Calculated properties

At the PBE+D3(BJ) level, GaAlAsSb [No. 25] shows a volume of 26.0 A^3/atom.

According to PET-OMat-S+D3(BJ) (machine-learned potential), Al3PAs2 [P63mc] has a volume of 21.9 A^3/atom.

At the MACE-MPA-0 (machine-learned potential) level, lead zinc selenide (PbZn4Se5) [No. 139] (at 4 GPa) shows a volume of 20.5 A^3/atom.

At the PET-OMat-S (machine-learned potential) level, intermetallic TiNbCo4Al2 [No. 25] shows a volume of 13.0 A^3/atom.